When the gas-phase electron–CF2ClBr collision process yielding the CF2Cl⁺ fragment ion, a neutral Br atom and 2 free electrons is calculated with CCSD(T)//ωB97X-D3(BJ), the thermochemical threshold at 0 K is 11.25 eV. We ran r2SCAN + transition-state theory on an O vacancy in amorphous In-Ga-Zn oxide (In:Ga:Zn = 1:1:2) (mean over samples) (remark: a learned potential made the glass; not checked against measurements) and found that its activation energy of the defect diffusion coefficient, charge +2, 100–400 °C is 1.20 eV. When an inhibitor layer of chlorotrimethylsilane (bound by SiMe3Cl → SiC3H8Cl* + ½ H2) on bare ruthenium(0001) (1.57 nm² cell) is calculated with optB88-vdW//r2SCAN+rVV10 (remark: r2SCAN+rVV10 missed its lab check on layers' densities and losses; a denser layer of further products may form; a molecule has in effect broken; another form might fill its gaps), the saturation coverage, until sites run out or further molecules gain over 0.7 eV less than the first is 1.9 molecules per nm². When monoclinic (P21/c) ZrO2 with Sr on 6.25% of the cation sites and compensating vacancies on 3.12% of the O sites (clamped to the polar phase's (111) plane at +2% biaxial strain, in its own lowest orientation, one quasi-random Zr30Sr2O62 cell) is calculated with HSE06 on r2SCAN+rVV10 geometries (remark: not checked against measurements), the calculated energy gap (counting any defect levels) is 4.88 eV. When the reaction Cl* + H* → HCl(g) (recombinative desorption) at neighbouring atoms of two dimers in one row (Si-Cl and Si-H) on otherwise H-capped Si(001)-(2×1) slab in which one Sn replaces the other atom of the first atom's dimer (2.36 nm² cell) is calculated with r2SCAN+rVV10 (remark: not checked against measurements), the E_rxn to fully separated products is 3.15 eV. We ran r2SCAN ΔSCF on an In atom (with a share of the trapped electrons; neighbours O at 2.23, 2.24 and 2.33 Å; nearest metal Zn at 3.00 Å; 2.3 Å from the defect) at an O vacancy holding one H (charge -1; as H on metal; the missing O was bonded to 3 In and 1 Ga; nearest metals Ga at 2.3 Å, In at 2.3 Å, In at 2.4 Å, In at 2.5 Å and Zn at 3.1 Å) in amorphous indium gallium zinc oxide with an atomic ratio of In:Ga:Zn = 1:2:1 (remark: not checked against measurements; a learned potential made the glass; it may ionize in a larger cell; metals trap two of the electrons, and in HSE06 such forms are almost never as stable as charge +1; includes a lasting rearrangement of the glass; without the cell's charged background, about 0.2 eV higher per unit of positive charge) and found that its In 3d core-level binding energy shift relative to the In average in the defect-free film is -0.64 eV. When the first transition state in the aqueous cleavage of the Si-Ge bond of Si(OSiH3)3-GeH3 (a cluster model of SiGe under its native oxide) by water (3 further explicit waters, in pure water, associative path; at this point: Si-O forms) is calculated with ωB97M-V/SMD//B3LYP-D4, the Si-Ge WBO (bond to leaving group) is 0.89, the intrinsic atomic orbital partial charge on the central silicon atom is 1.53 e, the IAO partial charge of the leaving germanium atom is 0.15 e and the Si-O WBO (bond being formed) is 0.23. We ran DFT-LDA on TiO2 in the rutile structure with Sn occupying 2 of the Ti sites in 8 formula units (one quasi-random cell, stress-free) (remark: not checked against measurements) and found that its relative energy vs. 0.75 rutile TiO2 + 0.25 rutile SnO2 is 78.6 meV per formula unit.